Simulation summary

We ran GAM on Tl3NbO4 [Imm2] (at 4 GPa) and found that its orientationally averaged electronic relative permittivity εr,∞ is 5.648 and its static refractive index n(0) averaged over directions is 2.377.